Calculated properties

Ba2CaTaS6 in C2/m by r2SCAN+D3(BJ)-ATM => heat of formation -1.88 eV per atom
Ti2VPt in P4/mmm by MACE-MPA-0 (machine-learned potential) => heat of formation -0.52 eV per atom